At the r2SCAN level, CsNaSn2F6 (P63mc) shows a bulk modulus of 8 GPa.